Computed values

Formula; Space group; System; Theory; N(E) within ~0.2 eV of EF [states/eV per atom]
TaNb3O8; Immm; (001) surface, 3.5 Å film; r2SCAN meta-GGA; 0.552